1. CuZn2GaTe4 (I-4): r2SCAN magnetic moment 0.00 μB per atom
2. MgPd8Zn2 (No. 12): r2SCAN magnetic moment 0.00 μB per atom
3. NaPt4S8 (No. 166): r2SCAN volume 22.7 Å³ per atom
4. Cd2ZnTe3 (No. 9): DD-RSH-CAM with spin-orbit coupling theoretical band gap 1.81 eV
5. Zn4BeS5 (No. 82): r2SCAN electronic permittivity by r2SCAN 5.35
6. defect chalcopyrite CdAl2Te4: HSE06 with spin-orbit coupling where it matters, at 300 K density-of-states mass of the holes in HSE06 0.57 mₑ
7. Mn3Ga9Ge (No. 194): r2SCAN formation energy -0.03 eV per atom
8. Mg2ZnO3 (P-3m1), O vacancy: r²SCAN, against HSE06's band edges defect's donor level, below the conduction-band bottom 2.00 eV, defect's deepest level, from the nearer band edge 2.29 eV
9. Hg12Cd11BeO24 (C2/m), (33-2) surface: r2SCAN ionization energy 5.38 eV
10. Na6MgAl4Si13O36 (C2): r2SCAN shear modulus 87 GPa, Young's modulus 215 GPa
11. Mg3Ag4In (No. 166): r2SCAN formation energy -0.19 eV per atom
12. KCdAs (No. 129), temperature: 300: Boltzmann equation in r²SCAN+rVV10 mean lattice thermal conductivity at 300 K by the Boltzmann equation in r2SCAN 2.08 W/(m K), lattice thermal conductivity in its worst direction at 300 K by the Boltzmann equation in r2SCAN 1.31 W/(m K), ratio of the best direction's lattice thermal conductivity to the worst's at 300 K by the Boltzmann equation in r2SCAN 1.88, mean width of the phonons, as a share of their frequency, at 300 K by the Boltzmann equation in r2SCAN 2.77 %, share of the lattice thermal conductivity that is tunnelling between modes at 300 K by the Boltzmann equation in r2SCAN 4.34 %